Computed values

Q: What does r²SCAN give for Cu and Gd on each other's sites in GdCuO2 (space group P63/mmc) (charge: 0) (remark: ends as another defect, in which an exchanged atom lies far from the site that it was given)?
A: The energy required to interchange two atoms on nearby lattice sites is 2.84 eV.

Q: What does r²SCAN give for the Ti–Zr antisite pair in tetragonal Ba4O12TiZr3 (space group No. 107) (charge: 0)?
A: The energy required to interchange two atoms on nearby lattice sites is -0.21 eV.

Task: estimate the r²SCAN result for the B–Ti antisite pair in AlB2-type B2Ti (charge: 0).
Answer: energy required to interchange two atoms on nearby lattice sites 12.18 eV

Q: What does r²SCAN give for Hf and Sr on each other's sites in SrHfO3 (space group Pnma) (charge: 0)?
A: The energy required to interchange two atoms on nearby lattice sites is 4.59 eV.

Q: What does r²SCAN give for the Mg–Sb antisite pair in schafarzikite-type MgO4Sb2 (charge: 0) (remark: ends as another defect, in which an exchanged atom lies far from the site that it was given)?
A: The energy required to interchange two atoms on nearby lattice sites is 3.36 eV.

Q: What does r²SCAN give for Al and Zr on each other's sites in Co2ZrAl (space group Fm-3m) (charge: 0)?
A: The energy required to interchange two atoms on nearby lattice sites is 2.13 eV.

Task: estimate the r²SCAN result for the Eu–Mo antisite pair in monoclinic EuFMoO4 (space group No. 14) (charge: 0).
Answer: energy required to interchange two atoms on nearby lattice sites 4.87 eV

Task: estimate the r²SCAN result for the Sn–Sr antisite pair in tetragonal O4SnSr2 (space group No. 138) (charge: 0).
Answer: energy required to interchange two atoms on nearby lattice sites 4.30 eV

Q: What does r²SCAN give for the In–Sb antisite pair in orthorhombic InO14P4Sb (space group No. 33) (charge: 0)?
A: The energy required to interchange two atoms on nearby lattice sites is 1.26 eV.

Task: estimate the r²SCAN result for Cu and La on each other's sites in LaCuO3 (space group R-3c) (charge: 0).
Answer: energy required to interchange two atoms on nearby lattice sites 5.93 eV

Q: What does r²SCAN give for the Nb–O antisite pair in B-Nb2O5 (space group No. 15) (charge: 0) (remark: ends as another defect, in which an exchanged atom lies far from the site that it was given)?
A: The energy required to interchange two atoms on nearby lattice sites is 10.72 eV.

Q: What does r²SCAN+rVV10 give for the Ge–Sb antisite pair in hexagonal GeSb4Te7 (space group No. 164) (charge: 0)?
A: The energy required to interchange two atoms on nearby lattice sites is 0.07 eV.

Q: What does r²SCAN give for the B–Mg antisite pair in triclinic B2Mg2O5 (charge: 0) (remark: ends as another defect, in which an exchanged atom lies far from the site that it was given)?
A: The energy required to interchange two atoms on nearby lattice sites is 4.05 eV.

Task: estimate the r²SCAN result for the Ga–Si antisite pair in trigonal Ga2Mn2Si (space group No. 164) (charge: 0).
Answer: energy required to interchange two atoms on nearby lattice sites 0.17 eV

Q: What does r²SCAN give for Cu and Y on each other's sites in delafossite YCuO2 (space group R-3m) (charge: 0) (remark: ends as another defect, in which an exchanged atom lies far from the site that it was given)?
A: The energy required to interchange two atoms on nearby lattice sites is 3.06 eV.

Task: estimate the r²SCAN result for the Gd–Ru antisite pair in pyrochlore Gd2O7Ru2 (charge: 0).
Answer: energy required to interchange two atoms on nearby lattice sites 3.28 eV

Task: estimate the r²SCAN result for the Ag–Zn antisite pair in monoclinic Ag11CaZn (space group No. 12) (charge: 0).
Answer: energy required to interchange two atoms on nearby lattice sites -0.03 eV

Task: estimate the r²SCAN result for the Co–Si antisite pair in hexagonal Co5Si3Y (space group No. 176) (charge: 0) (remark: ends as another defect, in which an exchanged atom lies far from the site that it was given).
Answer: energy required to interchange two atoms on nearby lattice sites 0.76 eV

Q: What does r²SCAN give for the Ir–La antisite pair in orthorhombic IrLa3 (space group No. 62) (charge: 0)?
A: The energy required to interchange two atoms on nearby lattice sites is 4.01 eV.

Task: estimate the r²SCAN result for the Ga–In antisite pair in GaInO3 II (charge: 0).
Answer: energy required to interchange two atoms on nearby lattice sites 0.90 eV

Task: estimate the r²SCAN result for S and Sc on each other's sites in rock-salt ScS (space group Fm-3m) (charge: 0).
Answer: energy required to interchange two atoms on nearby lattice sites 9.65 eV

Task: estimate the r²SCAN result for Ga and Pd on each other's sites in Sr3PdGa10O20 (space group C2/m) (charge: 0).
Answer: energy required to interchange two atoms on nearby lattice sites 0.46 eV

Task: estimate the r²SCAN+rVV10 result for the Ba–Mn antisite pair in orthorhombic Ba2MnTe3 (space group No. 62) (charge: 0) (remark: ends as another defect, in which an exchanged atom lies far from the site that it was given).
Answer: energy required to interchange two atoms on nearby lattice sites 2.52 eV

Q: What does r²SCAN give for the Co–Si antisite pair in tetragonal CoNb4Si (space group No. 124) (charge: 0)?
A: The energy required to interchange two atoms on nearby lattice sites is -0.45 eV.